When a vacuum-separated HfO2 (112) slab containing 8 cation planes and constructed from the tetragonal structure (space group P42/nmc) (indexed on a 3.6 × 3.6 × 5.2 Å cell, with 2 H2O taken up on each face per 36 Å² cell) is calculated with PBEsol on r²SCAN+rVV10 geometries (remark: not checked against measurements; it may have no barrier to the lower form; only metastable), the energy relative to the bulk monoclinic (P21/c) phase and free H2O at 0 K is 160.1 meV per cation. When a free-standing (-101) slab of monoclinic (P21/c) ZrO2 with 8 cation layers (with 4 H2O taken up on each face per 35 Å² cell) is calculated with one-shot HSE06 on r²SCAN+rVV10 orbitals and geometries (remark: not checked against measurements), the energy relative to the bulk monoclinic (P21/c) phase and free H2O at 0 K is -124.0 meV per cation.